Computed values

compound	system	functional	remark	quadrupole coupling constant C_Q of ¹¹⁵In [MHz]
InGaZnO₄ quenched into the amorphous state at 270 K ps⁻¹	In atom (bonded to 6 O at 2.02 to 2.45 Å), no defects, quench #3	HSE06 on r²SCAN geometries	such values missed their lab check, which had only other elements; a learned potential made the glass	374